Calculated properties

vdW-DF-C09 predicts that the N_O defect in trigonal barium zinc oxysulfide (BaZnOS) (P3m1) (1-in-9 replacement) (remark: doubtful: it includes the strain energy of another functional's geometry) has an energy of substitution of 5.02 eV.